r2SCAN+rVV10 predicts that the etch step Cl2(g) → Cl (on a further Si) + Cl (on a further Si), with the surface's Si-Si parted (the first reaction of Cl2 near the Si-Si back bond of (*Si)SiF3; once the site has reacted with 2 F2) on Si(100)-(2×1), with one F on each dimer atom (1.18 nm² cell) (remark: so low a frequency is only rough) has a lower limit for the imaginary reaction-coordinate frequency of the activated complex of 84 cm⁻¹.
r2SCAN+rVV10 gives the etch step (*O)2SiF2 + HCOOH(g) → (*O)SiF2(OCHO) + *OH (HCOOH breaking the Si-O back bond; once the site has reacted with 1 HF) on SiO2 (amorphous, OH surface density 4.1/nm²) (Si site, starting coordination 2 F (1.57, 1.58 Å) + 2 O (1.60, 1.61 Å), rupture of the 1.61 Å bond, lateral cell area 1.45 nm²) (remark: one patch of a glass that a learned potential made; one site of one small amorphous model; the surface is metastable, as it has a lower form; so low a frequency is only rough) a lower limit for the imaginary reaction-coordinate frequency of the activated complex of 59 cm⁻¹.
r2SCAN+rVV10 gives the etch step (*N)2(*NH)Si(SH) + HF(g) → (*N)2(*NH)SiF + H2S(g) (HF replacing SH) on (0001)-oriented β-Si3N4 covered by NH2 and NH species at respective areal densities of 6.0 and 6.0 per nm² (supercell cross-section 1.50 nm²) (remark: so low a frequency is only rough) a lower limit for the imaginary reaction-coordinate frequency of the activated complex of 177 cm⁻¹.
r2SCAN+rVV10 gives the etch step (*N)2(*NH)GaCl → the surface without it + GaCl(g) (GaCl leaving; once the site has reacted with 1 HCl) on (10-10) face of GaN with no preadsorbed species (supercell cross-section 0.99 nm²) (remark: it's only for a move to another site; the saddle covers only part of the step; the saddle may be that of another motion; so low a frequency is only rough) a lower limit for the imaginary reaction-coordinate frequency of the activated complex of 35 cm⁻¹.